Compound; System; Theory; Remark; Result
non-crystalline InGaZnO4 formed by cooling at 270 kelvin per picosecond; "O atom (neighbours Zn at 1.88 Å (which has 4 O), Zn at 1.92 Å (4 O), Zn at 1.98 Å (4 O), Zn at 2.14 Å (5 O); 3.51 Å from the defect) at an O vacancy (charge 0; the missing O was bonded to 1 In, 1 Ga and 2 Zn; nearest metals Zn at 1.7 Å, Zn at 1.7 Å, Ga at 1.7 Å, In at 2.4 Å and In at 3.4 Å)"; LAK with a full core hole on r2SCAN geometries; "such values missed their lab check; a learned potential made the glass; includes a lasting rearrangement of the glass"; "O K-edge XANES onset shift (same atom, with defect minus without) -0.29 eV; shift in the center of gravity of the O K-edge absorption relative to the same atom without the defect 0.14 eV"
SnH4 adsorbed on α-cristobalite SiO2(101) with 4.9 single silanols per nm²; coverage 0.61 per nm², intact; r2SCAN+rVV10; -; "shortest non-bonded adsorbate Sn to surface O distance 3.38 Å; largest change in Sn-H bond length on adsorption 0.005 Å"